Calculated properties

monoclinic GdTlNa2I6 (space group C2); r²SCAN+rVV10; main component V_zz of the EFG tensor at Tl -3.40 ×10²¹ V/m²; quadrupole asymmetry parameter for thallium 0.33; main component V_zz of the EFG tensor at Gd 0.42 ×10²¹ V/m²; quadrupole asymmetry parameter for gadolinium 0.41; Gd quadrupolar coupling magnitude 13.0 MHz; highest zero-field quadrupole resonance frequency of the Gd nuclei 6.67 MHz
orthorhombic PdCs2ICl3 (space group Amm2); r²SCAN+rVV10; main component V_zz of the EFG tensor at Cs 4.98 ×10²¹ V/m²; quadrupole asymmetry parameter for cesium 0.86; Cs quadrupolar coupling magnitude 0.413 MHz; highest zero-field quadrupole resonance frequency of the Cs nuclei 0.081 MHz; main component V_zz of the EFG tensor at I 62.8 ×10²¹ V/m²; quadrupole asymmetry parameter for iodine 0.13
cubic Ga16Pt7Zr6 (space group Fm-3m); r2SCAN; main component V_zz of the EFG tensor at Zr 5.47 ×10²¹ V/m²; quadrupole asymmetry parameter for zirconium 0.00; Zr quadrupolar coupling magnitude 23.3 MHz; highest zero-field quadrupole resonance frequency of the Zr nuclei 6.99 MHz
monoclinic In2Pt5S6 (space group P21/c); r2SCAN; main component V_zz of the EFG tensor at In 4.52 ×10²¹ V/m²; quadrupole asymmetry parameter for indium 0.69; In quadrupolar coupling magnitude 84.4 MHz; highest zero-field quadrupole resonance frequency of the In nuclei 13.5 MHz
orthorhombic SnS (space group Cmc21); r²SCAN+rVV10; main component V_zz of the EFG tensor at Sn -14.9 ×10²¹ V/m²; quadrupole asymmetry parameter for tin 0.06; main component V_zz of the EFG tensor at S -4.20 ×10²¹ V/m²; quadrupole asymmetry parameter for sulfur 0.14; S quadrupolar coupling magnitude 7.05 MHz; highest zero-field quadrupole resonance frequency of the S nuclei 3.54 MHz
monoclinic VNb2Ta3 (space group C2/m); r2SCAN; main component V_zz of the EFG tensor at V 0.32 ×10²¹ V/m²; quadrupole asymmetry parameter for vanadium 0.96; V quadrupolar coupling magnitude 0.404 MHz; highest zero-field quadrupole resonance frequency of the V nuclei 0.078 MHz
monoclinic CuCoHf4P2 (space group Pm); r2SCAN; main component V_zz of the EFG tensor at Co -4.06 ×10²¹ V/m²; quadrupole asymmetry parameter for cobalt 0.17; Co quadrupolar coupling magnitude 41.3 MHz; highest zero-field quadrupole resonance frequency of the Co nuclei 8.82 MHz; main component V_zz of the EFG tensor at Cu 3.59 ×10²¹ V/m²; quadrupole asymmetry parameter for copper 0.94
rhombohedral Au2AgPtBa6 (space group R3); r2SCAN; main component V_zz of the EFG tensor at Ag -0.44 ×10²¹ V/m²; quadrupole asymmetry parameter for silver 0.00
CsRbUSe3 (space group C2/c); r²SCAN+rVV10; main component V_zz of the EFG tensor at Cs -3.76 ×10²¹ V/m²; quadrupole asymmetry parameter for cesium 0.21; Cs quadrupolar coupling magnitude 0.312 MHz; highest zero-field quadrupole resonance frequency of the Cs nuclei 0.066 MHz; main component V_zz of the EFG tensor at Rb 3.97 ×10²¹ V/m²; quadrupole asymmetry parameter for rubidium 0.68
orthorhombic Au3CaSr (space group Cmcm); r2SCAN; main component V_zz of the EFG tensor at Sr 1.95 ×10²¹ V/m²; quadrupole asymmetry parameter for strontium 0.35; Sr quadrupolar coupling magnitude 14.4 MHz; highest zero-field quadrupole resonance frequency of the Sr nuclei 2.37 MHz; main component V_zz of the EFG tensor at Ca 0.59 ×10²¹ V/m²; quadrupole asymmetry parameter for calcium 0.08
monoclinic PdFe2O5 (space group C2/c); r²SCAN+U; main component V_zz of the EFG tensor at Fe -2.36 ×10²¹ V/m²; quadrupole asymmetry parameter for iron 0.36
tetragonal Ga2Ru2Mg (space group P4/mbm); r2SCAN; main component V_zz of the EFG tensor at Mg 3.57 ×10²¹ V/m²; quadrupole asymmetry parameter for magnesium 0.00; Mg quadrupolar coupling magnitude 17.2 MHz; highest zero-field quadrupole resonance frequency of the Mg nuclei 5.16 MHz; main component V_zz of the EFG tensor at Ru 2.02 ×10²¹ V/m²; quadrupole asymmetry parameter for ruthenium 0.77
monoclinic Al2CaSr2As4 (space group C2/m); r²SCAN+rVV10; main component V_zz of the EFG tensor at Sr 0.80 ×10²¹ V/m²; quadrupole asymmetry parameter for strontium 0.55; Sr quadrupolar coupling magnitude 5.90 MHz; highest zero-field quadrupole resonance frequency of the Sr nuclei 0.959 MHz; main component V_zz of the EFG tensor at Ca 3.62 ×10²¹ V/m²; quadrupole asymmetry parameter for calcium 0.06
LiMnCrO4 (space group Imma); r²SCAN+U; main component V_zz of the EFG tensor at Li 0.029 ×10²¹ V/m²; quadrupole asymmetry parameter for lithium 0.52; Li quadrupolar coupling magnitude 0.028 MHz; highest zero-field quadrupole resonance frequency of the Li nuclei 0.014 MHz; main component V_zz of the EFG tensor at Mn -2.96 ×10²¹ V/m²; quadrupole asymmetry parameter for manganese 0.62
trigonal MgBa3Si2O8 (space group P-3); r2SCAN; main component V_zz of the EFG tensor at Si -2.30 ×10²¹ V/m²; quadrupole asymmetry parameter for silicon 0.22
SrCdInGa2 (space group I-4m2); r2SCAN; main component V_zz of the EFG tensor at Sr 2.24 ×10²¹ V/m²; quadrupole asymmetry parameter for strontium 0.00; Sr quadrupolar coupling magnitude 16.5 MHz; highest zero-field quadrupole resonance frequency of the Sr nuclei 2.75 MHz; main component V_zz of the EFG tensor at Cd -7.05 ×10²¹ V/m²; quadrupole asymmetry parameter for cadmium 0.00
monoclinic Au3Pd6Fe (space group P21/m); r2SCAN; main component V_zz of the EFG tensor at Fe -0.94 ×10²¹ V/m²; quadrupole asymmetry parameter for iron 0.61
tetragonal Pd7MnCa2P3 (space group I-4m2); r2SCAN; main component V_zz of the EFG tensor at Ca 0.83 ×10²¹ V/m²; quadrupole asymmetry parameter for calcium 0.58; Ca quadrupolar coupling magnitude 0.818 MHz; highest zero-field quadrupole resonance frequency of the Ca nuclei 0.169 MHz; main component V_zz of the EFG tensor at Mn 0.42 ×10²¹ V/m²; quadrupole asymmetry parameter for manganese 0.00
monoclinic Hg2TeO4 (space group C2/c); r²SCAN+rVV10; main component V_zz of the EFG tensor at Te 7.80 ×10²¹ V/m²; quadrupole asymmetry parameter for tellurium 0.81
CsAgHgS2 (space group Cmme); r²SCAN+rVV10; main component V_zz of the EFG tensor at S 3.28 ×10²¹ V/m²; quadrupole asymmetry parameter for sulfur 0.42; S quadrupolar coupling magnitude 5.51 MHz; highest zero-field quadrupole resonance frequency of the S nuclei 2.84 MHz
Mg2Ni3IrSi4 (space group P-4m2); r2SCAN; main component V_zz of the EFG tensor at Mg 0.65 ×10²¹ V/m²; quadrupole asymmetry parameter for magnesium 0.13; Mg quadrupolar coupling magnitude 3.12 MHz; highest zero-field quadrupole resonance frequency of the Mg nuclei 0.932 MHz
trigonal Pb2Cs3Br9 (space group P-3m1); r²SCAN+rVV10; main component V_zz of the EFG tensor at Pb -0.20 ×10²¹ V/m²; quadrupole asymmetry parameter for lead 0.00
Nb4Mo2Ge3C3 (space group C2/c); r2SCAN; main component V_zz of the EFG tensor at Mo -2.39 ×10²¹ V/m²; quadrupole asymmetry parameter for molybdenum 0.06; Mo quadrupolar coupling magnitude 1.27 MHz; highest zero-field quadrupole resonance frequency of the Mo nuclei 0.382 MHz
monoclinic SnAgLaSe3 (space group P21/m); r²SCAN+rVV10; main component V_zz of the EFG tensor at Ag 3.24 ×10²¹ V/m²; quadrupole asymmetry parameter for silver 0.59; main component V_zz of the EFG tensor at La -6.15 ×10²¹ V/m²; quadrupole asymmetry parameter for lanthanum 0.89; La quadrupolar coupling magnitude 30.6 MHz; highest zero-field quadrupole resonance frequency of the La nuclei 6.00 MHz